Computed values

We ran r2SCAN on Si on Ga's site next to a vacancy of Ga in zinc-blende GaP (F-43m) (charge -2, Cs symmetry, local vibrational mode: the 4th highest of 4, mostly of atoms other than the defect's Si, in a phonon gap) and found that its kinetic energy distribution (KED) fraction for the Si atom in the defect is 0.03 and its fractional contribution to the mode kinetic energy from a P neighbour 2.30 Å away from the Si of the defect is 0.02.